DFT results

At the harmonic transition-state theory on RPBE//rev-vdW-DF2 level, the CH2N–H bond-breaking step CH2NH* → CH2N* + H* on Al-terminated D023-ZrAl3(110) shows a log10 of the forward rate constant in s⁻¹ (200 °C) of 2.7, a log10 of the forward rate constant in s⁻¹ (300 °C) of 4.5, a log10 of the forward rate constant in s⁻¹ (400 °C) of 5.9, a log10 of the backward rate constant in s⁻¹ (300 °C, per site at unit coverages) of 0.0 and a log10 of the reaction probability per collision from the gas (300 °C) of -4.2.